According to DFT-PBEsol, cubic MgPtSb [F-43m] (same cell size and shape as YPtSb) has a calculated band gap of 0.00 eV.